When zinc silicate (Zn₂SiO₄) (space group I-42m) is calculated with PBEsol, the bulk modulus is 108 GPa.

When Ga7As6N (space group I-4m2) is calculated with PET-MAD-S 1.6+D3(BJ) (machine-learned potential), the bulk modulus is 77 GPa.